Simulation summary

Calculations on ZrCl4 adsorbed on GaN(10-10), with one F on each top Ga and one H on each top N (coverage 1.01 per nm², intact) with HSE06-D3//r²SCAN+rVV10 (remark: not checked against measurements; at best metastable, as a reacted form is lower in r2SCAN+rVV10) yield a ΔE_ads (negative means binding) of -1.75 eV.

With DFT (r2SCAN), we obtain for Si at the Hf position next to W at the Hf position in monoclinic hafnium oxide (space group P2_1/c) (total magnetic moment 1 μB for q = +1 and 2 μB for q = 0, metastable configuration at q = +1) (remark: the carrier changes its orbital on the way; such barriers missed their lab check, and real ones can be far lower) a classical activation energy for electron capture at charge +1, from the CC diagram of 0.36 eV and an electron capture barrier from Marcus theory (initial charge state +1) of 0.34 eV.

Calculations on initially adsorbate-free monoclinic WO3(001) after uptake of 3.7 HF per nm² (surface area of 1.08 nm² per cell) with rev-vdW-DF2//r²SCAN+rVV10 yield a vacuum-level shift ΔE_vac from the unmodified surface, with the slab-interior potential as reference of 0.07 eV.

With r²SCAN+rVV10 on rev-vdW-DF2 geometries, we obtain for an ordered monolayer of the phosphonic acid C4H11O3P (R-PO(OH)2 → RPO3H* + ½ H2, R = butyl) on adsorbate-free Re(0001) surface (coverage 3.81 molecules nm⁻², 1 per surface cell) (remark: not checked against measurements) an average reaction energy per adsorbate (uncoated surface and gas as reference, negative = favourable) of -2.75 eV and a bare-surface work function Φ_0 of 5.18 eV.

Calculations on an O vacancy holding one H (charge 0; as H on metal; the missing O was bonded to 1 In and 3 Zn; nearest metals Zn at 1.9 Å, Zn at 2.1 Å, Zn at 2.3 Å, In at 2.5 Å and Ga at 3.7 Å) in amorphous InGaZnO4 (cooled at 270 K/ps) with LAK on r²SCAN geometries (remark: not checked against measurements; a learned potential made the glass; the structure isn't a minimum in HSE06; this form is never the stable one in HSE06) yield a root-mean-square width of the entire electron spin resonance spectrum arising from indium, gallium and hydrogen hyperfine interactions of 577.0 mT, an overall ESR hyperfine broadening from In, Ga and H nuclei (standard deviation σ, single dominant nucleus excluded) of 20.1 mT and a fractional spin participation ratio in a supercell of approximately 170 atoms of 0.032.

With rev-vdW-DF2, we obtain for CH3CHCH(a) → CH3CCH(a) + H(a) on the Si-terminated (110) face of Mo5Si3 (remark: not checked against measurements) an energy change of the surface reaction, each species adsorbed on its own of -0.42 eV.

With DFT (r2SCAN), we obtain for an O atom (bonded to 2 In and 1 Ga at 1.86 to 2.23 Å) in amorphous In-Ga-Zn oxide (In:Ga:Zn = 1:4:1) (defect-free, quenched sample 4) (remark: such values missed their lab check; a learned potential made the glass) a nuclear quadrupole coupling constant C_Q of ¹⁷O of 4.80 MHz and a η (EFG) of 0.57.

Calculations on one impact of a neutral 25 eV Ar atom on α-quartz SiO2(0001) with 9.7 geminal silanols per nm² after substituting F for 6.3 OH per nm² (incident along the normal, aimed at a point 0.1 Å from the highest Si atom, on a line that passes 1.10 Å from F 0.1 Å above the top and 1.50 Å from O 0.4 Å below the top, slab at 0 K, at the moment of the greatest force on the projectile) with r²SCAN+rVV10 on r²SCAN geometries (remark: not checked against measurements; one trajectory, not a mean) yield a relative potential energy (reference: substrate at rest, projectile far from the surface) of 8.75 eV.

Calculations on the sublimation Pb2(hmds)2(OiPr)2(s) → Pb2(hmds)2(OiPr)2(g) (molecular crystal, sp. gr. P-1, Z(primitive) = 1) with PBE0-D4//rev-vdW-DF2 (remark: the same calculation in rev-vdW-DF2 missed its lab check on differences between like compounds) yield a ΔE_sub (static, no vibrations) of 138.6 kJ/mol, a sublimation enthalpy ΔH_sub at 298 K of 136.2 kJ/mol and a D4 dispersion contribution to the static sublimation energy of 160.5 kJ/mol.

Calculations on SiFI2 adsorbed on the Si/Ti termination of Ti5Si3(0001) with rev-vdW-DF2 (remark: this method missed its lab check; the program warned about an electronic state) yield a formation energy relative to HF(g), SiH4(g), HI(g) and H2(g) of -5.40 eV.

Calculations on initially bare Au(100), after adsorbing 23.8 H per nm² (1.34 nm² cell) with RPBE//r²SCAN+rVV10 (remark: a rebuilt layer, which a real surface needn't reach; r2SCAN+rVV10 missed its lab check on level shifts) yield a surface work function of 4.78 eV and a change in work function from the unmodified surface of -0.07 eV.

Calculations on H replacing O in the Mo(110)/m-HfO2(010)/Mo(110) MIM stack (in m-HfO2, 9.7 Å from the outermost atomic plane of the electrode at interface 1, coordinated by 3 Hf, 9.4×10¹³ cm⁻²) with LAK (remark: one site in one model; not checked against measurements) yield a defect formation energy for electrons exchanged with the electrode Fermi level, with respect to H2 and O2 molecules of 5.39 eV.